Simulation summary

Compound; Symmetry; Functional; Result
BaBiAuTe₃; P2₁/m; r2SCAN+rVV10; "electron effective mass m_n* (density of states) 0.58 m_0; effective density of states in the conduction band at 300 K 1.1e+19 cm⁻³; splitting between the lowest and second-lowest conduction bands 0.26 eV; hole effective mass m_p* 0.80 m_0; effective hole mass for density of states calculations 2.6 m_0; valence band effective density of states N_v at 300 K 1e+20 cm⁻³"
Pb₂CdPuO₆; C2/m; r2SCAN; "electron effective mass m_n* (density of states) 10 m_0; effective density of states in the conduction band at 300 K 8.1e+20 cm⁻³; energy offset of the next same-spin conduction band 0.00 eV; hole effective mass m_p* 20 m_0; effective hole mass for density of states calculations 10 m_0; valence band effective density of states N_v at 300 K 8.5e+20 cm⁻³"